optB88-vdW run on triclinic AsInPd₃ in P1 finished: density of states within about 0.4 eV of the Fermi level = 0.392 states/eV per atom
TM run on tetragonal CuF₆K₂Ni in I4/mmm, Pb_Cu, 1 out of 4 (remark: doubtful: it includes the strain energy of another functional's geometry) finished: substitution energy = 0.25 eV
DFT-r2SCAN run on ScZr7 in Immm, (010) surface, 9.8 Å film finished: mean distance to the nearest neighbour = 2.916 Å, distance between the film's outermost nuclei = 9.163 Å, shortest distance between two atoms = 2.833 Å
r²SCAN+D3(BJ) run on orthorhombic MoS₃SeV in Pmm2, Bi_S (site 2 of 3), 1 out of 12 finished: substitution energy = 2.11 eV
DFT (LDA) run on tetragonal AgCuZn₂ in I4̄m2, neutral V_Zn (site 2 of 2), supercell size: 36 atoms, reference: pure elements (remark: doubtful: it includes the strain energy of another functional's geometry) finished: formation energy = 0.86 eV
DFT-HSE06 run on BaSn3O4 in P-62c finished: computed widest gap near the Fermi level = 2.579 eV, computed gap between filled and empty levels = 2.579 eV
PET-OMat-S (machine-learned potential) run on cubic GaRhSb in F4̄3m finished: longitudinal speed of sound in a polycrystal = 4.127 km/s, transverse speed of sound in a polycrystal = 1.836 km/s, elastic Debye temperature = 228.3 K
DFT-HSE06 run on tetragonal Nb₂SnTi in P4₂/mmc, Ta_Nb, 1 out of 16 finished: substitution energy = 0.24 eV
DFT-HSE06 run on cubic In₂NNi₆ in Fm3̄m, neutral V_N, simulation box of 36 atoms (remark: doubtful: the average over energy may be far from the value at the Fermi level itself, and can even change the other way) finished: density of states within about 0.4 eV of the Fermi level = 0.366 states/eV per atom
vdW-DF-C09 run on orthorhombic Au₂LaNi in Cmcm, (001) face, 7.5 Å thick finished: work function = 3.92 eV
HISS run on cubic H₆RuSr₂ in Fm3̄m, (110) face, 10.6 Å thick finished: electron affinity = 1.66 eV
DFT-PBEsol run on tetragonal Fe₅TaTi₄ in P4/mmm finished: volume = 12.7 Å³ per atom